* kochkarite (PbBi4Te7) (P-3m1), temperature: 600, bands: hse06, doping: 20: Boltzmann transport with scattering in proportion to the density of states (r2SCAN's bands fitted to HSE06's, with spin-orbit coupling) Seebeck coefficient with 10²⁰ electrons per cm³ at 600 K, with scattering in proportion to the density of states -105 μV/K, Seebeck coefficient with 10²⁰ holes per cm³ at 600 K, with scattering in proportion to the density of states 108 μV/K
* Li2SiO3 (Cmc21), temperature: 300: Boltzmann equation in the hybrid HSE06 mean lattice thermal conductivity at 300 K by the Boltzmann equation in HSE06 11.55 W/(m K), lattice thermal conductivity in its worst direction at 300 K by the Boltzmann equation in HSE06 9.64 W/(m K), ratio of the best direction's lattice thermal conductivity to the worst's at 300 K by the Boltzmann equation in HSE06 1.46, mean width of the phonons, as a share of their frequency, at 300 K by the Boltzmann equation in HSE06 1.54 %, share of the lattice thermal conductivity that is tunnelling between modes at 300 K by the Boltzmann equation in HSE06 4.22 %
* silver indium disulfide (Pna2₁): DD-RSH-CAM with spin-orbit coupling calculated excess of the least direct gap over the band gap by DD-RSH-CAM 0.00 eV
* Bi1 Sb1 Se3 (Pnma): HSE06 with spin-orbit coupling where it matters, averaged at 300 K, over all directions mean hole mass in HSE06 1.29 mₑ
* lithium tellurate (P2₁/c): the Bethe-Salpeter equation (on r2SCAN's bands) binding energy of the lowest singlet exciton by the Bethe-Salpeter equation 1.052 eV, height of the lowest singlet exciton above the lowest triplet 238.1 meV, best-polarised oscillator strength of the first bright exciton 0.4 per nm³, total oscillator strength of the first bright exciton 0.14 per nm³, separation of the lowest singlet from the first that isn't dark 175 meV, height of the first bright exciton above the lowest singlet 718 meV
* O12 Ru1 Tm6 (R3̄): r²SCAN volume 12.8 Å³ per atom
* Mg4 Pd1 Y1 (Pmma): r2SCAN with the coupling to phonons Sommerfeld coefficient γ in r2SCAN, with any correction for spin-orbit coupling 9.42 mJ/(mol K²)
* tetragonal strontium nickel molybdate: r2SCAN+U (remark: without scattering by spins) lattice thermal conductivity along a at 300 K by the Boltzmann equation in r2SCAN+U 2.48 W/(m K), lattice thermal conductivity along b at 300 K by the Boltzmann equation in r2SCAN+U 2.48 W/(m K), lattice thermal conductivity along c at 300 K by the Boltzmann equation in r2SCAN+U 3.02 W/(m K), lattice thermal conductivity in its best direction at 300 K by the Boltzmann equation in r2SCAN+U 3.02 W/(m K), mean lattice thermal conductivity with one isotope of each element at 300 K by the Boltzmann equation in r2SCAN+U 2.67 W/(m K)